DFT results

Compound, Case, Theory, Remark, Result
"Si-site Ru at the coincidence heterointerface of CoSi2(111) (Si termination) with TaN(0001) (WC prototype, N termination)", "one solute atom per 0.86 nm², matched at 7:12 surface cells, rotated by 10.9°, TaN strained by -2.2% and -2.2%", DFT-r2SCAN, "not checked against measurements; an idealized interface, with no sites tried inside the TaN; a lower structure may exist; the clean interface may be only metastable", energy of the solute at its most stable segregation site minus that on a substitutional site in bulk CoSi2 -0.59 eV
Cl substituting for Co at the coincidence interface of Si-terminated CoSi2(111) with N-terminated wurtzite AlN(000-1), "substituting on the most open Co site, one solute atom per 1.10 nm², matched at 9:13 surface cells, rotated by 13.9°, AlN strained by 0.7% and 0.7%", DFT-r2SCAN, "not checked against measurements; an idealized interface, with no sites tried inside the AlN; may depend strongly on the coverage; the solute relaxes over 1 Å off that site", "solute segregation energy, referenced to a substitutional site in bulk CoSi2 (negative values favour segregation) -0.94 eV"
substitution of Si by Mo at the coincidence interface formed by the Si-terminated (111) surface of CoSi2 and the (0001) surface of β-Si3N4, "substituting for Si 0.7 Å from the interface plane, one solute atom per 0.49 nm², matched at 4:1 surface cells, rotated by 0°, Si3N4 strained by -1.2% and -1.2%", DFT-r2SCAN, "not checked against measurements; an idealized interface, with no sites tried inside the Si3N4; depends on the coverage, as the cell is narrow", "solute segregation energy, referenced to a substitutional site in bulk CoSi2 (negative values favour segregation) 0.49 eV"
Ru substituting for Co at the Σ5 (310)[001] symmetric tilt grain boundary in fluorite CoSi2, one solute atom per 0.89 nm², RPBE, not checked against measurements, energy of the solute at its most stable segregation site minus that on a substitutional site in bulk CoSi2 -1.14 eV
Al replacing Si at the CoSi2(111)/graphene-bilayer coincidence interface (Si-terminated CoSi2), "substituting for Si 4.6 Å from the interface plane, one solute atom per 1.10 nm², matched at 3:7 surface cells, rotated by 10.9°, graphene strained by 0.1% and 0.1%", r2SCAN+rVV10, "not checked against measurements; an idealized interface, with no sites tried inside the graphene", "solute segregation energy, referenced to a substitutional site in bulk CoSi2 (negative values favour segregation) -0.04 eV"
P substituting for Co at the coincidence interface of Si-terminated CoSi2(111) with bcc Ta(110), "substituting on the most compressed Co site, one solute atom per 1.22 nm², matched at 5:8 surface cells, rotated by 24.7°, Ta strained by 0.5% and -1.5%", DFT-r2SCAN, "not checked against measurements; an idealized interface, with no sites tried inside the Ta", "solute segregation energy, referenced to a substitutional site in bulk CoSi2 (negative values favour segregation) 0.80 eV"